Simulation summary

ordered Hf0.125Ti0.875Si [Pm, no. 6] was studied in r2SCAN, where its average DOS within approximately ±0.4 eV of the Fermi level equals 0.361 states/eV per atom.
Within GFN1-xTB (tight binding), TiS2 [P-3m1] (-1.5% biaxial strain in the (0001) plane) (remark: doubtful: it relaxed to a cell whose proportions differ from the given one's by over 8%; without LO-TO splitting) is found to have a highest Γ-point phonon frequency of 317 cm-1.
2H-WTe2 was studied in LDA, where its volume per atom equals 24 Å³ per atom.
Within PBEsol+D3, Ga3AlPAs3 [Cm, no. 8] (ε_biax = +2.4% in the (010) plane, all other strains zero) is found to have a theoretical band-gap energy of 0.6 eV.
Within PBEsol, WMo6 [Fmmm, no. 69] is found to have an a of 3.132 Å, a cell length b of 4.433 Å, a c of 31.06 Å, a ρ of 11.70 g/cm3 and an average nearest-neighbour interatomic distance of 2.712 Å.
InN [P63/mmc] was studied in r2SCAN+rVV10 (remark: doubtful), where its VRH shear modulus G equals 49.68 GPa, its Hill Young's modulus EH equals 136.3 GPa and its Poisson's ratio (Voigt–Reuss–Hill average) equals 0.372.
Within PBE, Cs2MnS2 [Ibam, no. 72] (uniaxially strained by -1% along [001]) is found to have a largest atomic spin magnetic moment of 4.077 Bohr magnetons, a total energy per atom referenced to zero strain of 0.449 meV atom⁻¹ and a σ (uniaxial, tension positive) of -0.382 GPa.
GaAl2N3 [P-3m1, no. 164] (biaxial ε∥ = +2.4%, (0001) plane) was studied in PBE, where its lattice strain perpendicular to the (0001) planes equals -0.521 %.
ZrHf2TiSe8 [C222, no. 21] was studied in PBE, where its ρ equals 5.982 g/cm3, its average nearest-neighbour interatomic distance equals 2.604 Å, its a equals 7.455 Å, its cell length b equals 11.26 Å, its c equals 7.458 Å and its avg. NN distance at the Se site (3 neighbors) equals 2.639 Å.
Within PBE+D3(BJ), As2S3 [C2/m, no. 12] is found to have a frequency of the lowest Γ-point optical mode (negative values denote imaginary frequencies) of 63.23 cm-1.
Within MACE-MPA-0 (machine-learned potential), Ba2LaTaO6 [Pmm2, no. 25] (under 2 GPa) is found to have a volume per atom of 18 Å³ per atom.
Within PBE, ZnSiS3 [R3c, no. 161] (uniaxially strained by -1% along [0001]) is found to have a volume per atom of 17 Å³ per atom.